According to MACE-MPA-0 (machine-learned potential), Ge2 Pd6 Si1 (10-10) [P-62m, No. 189] (17.4-Å-thick slab) has a surface energy of 1.23 J/m2.

At the PET-OMAD-S+D3(BJ) (machine-learned potential) level, magnesium phosphide (111) [Pn-3m, No. 224] (10.4-Å-thick slab) shows a surface energy of 0.69 J/m2.

According to vdW-DF-cx, cotunnite-type barium hydride (100) (16.6-Å-thick slab) (remark: doubtful: it includes the strain energy of another functional's geometry) has a surface energy of 0.56 J/m2.

At the r2SCAN level, Ge1 Se1 Sn2 Te2 (11-20) [P3m1, No. 156] (6.4-Å-thick slab) shows a surface energy of 0.33 J/m2.

According to MS2, Fe1 S1 Te1 (100) [Pmn2_1, No. 31] (9.0-Å-thick slab) (remark: doubtful: it includes the strain energy of another functional's geometry) has a surface energy of 1.32 J/m2.

At the PBEsol level, the (001) facet of RuPt4 intermetallic [Immm, No. 71] (20.7-Å-thick slab) shows a surface energy of 2.10 J/m2.

According to MEAM (force field), L1₁-ordered PtCu (10-10) (4.7-Å-thick slab) has a surface energy of 1.75 J/m2.

According to LDA (VWN), the (0001) facet of Au2Cu intermetallic [P-3m1, No. 164] (19.8-Å-thick slab) (remark: doubtful: it includes the strain energy of another functional's geometry) has a surface energy of 1.00 J/m2.

At the PET-MAD-S 1.6 (machine-learned potential) level, the (100) facet of rubidium lithium sulfide (RbLiS) [P4/nmm, No. 129] (10.9-Å-thick slab) shows a surface energy of 0.43 J/m2.

According to r2SCAN, ordered Mg0.5Cd0.5Te (11-20) [P3m1, No. 156] (9.2-Å-thick slab) has a surface energy of 0.29 J/m2.

According to r2SCAN, the (110) surface of TiCo2Mn [Fm-3m] (6.0 Å film) (remark: doubtful: it includes the strain energy of another functional's geometry) has a surface energy of 2.60 J/m2.

According to PET-MAD-S 1.6 (machine-learned potential), the (11-20) surface of Ba2CaF6 [P-3m1] (4.2 Å film) has a surface energy of 0.44 J/m2.